Within r2SCAN, Mn3Fe7 [P3m1] (remark: doubtful: the cells may be in different spin or electronic states, so their differences needn't come from the stated change) is found to have an energy of formation of 0.6 eV per atom. Within PBEsol, GaCo3 [Cmcm] (FM spin arrangement) is found to have a volume of 11 Å³ per atom. Within SevenNet-0 (machine-learned potential), CuCo4Sc5 [P4/mmm] is found to have a volume of 16 Å³ per atom. Within r2SCAN, NiCuRb2Cl6 [P-3m1] (remark: doubtful) is found to have a density of states within about 0.2 eV of the Fermi level of 0.471 states/eV per atom and a spin polarisation near the Fermi level of -99.99 %. Al12NbTi3 [Im-3m] was studied in WC, where its density of states within about 0.4 eV of the Fermi level equals 0.585 states/eV per atom. C2Br3N [Cmc21] (at 3 GPa) was studied in N12-SX, where its calculated smallest direct gap equals 3.891 eV. Ag3ScAs2O8 [C2/m] ((100) in-plane biaxial strain of +2.4%, no out-of-plane cell relaxation) was studied in v2-sregTM, where its mean electron mass equals 0.38 electron masses. MoLa2O6 [I-42m] (P = 3 GPa) was studied in PBEsol (remark: doubtful), where its mean electron mass equals 1.97 electron masses.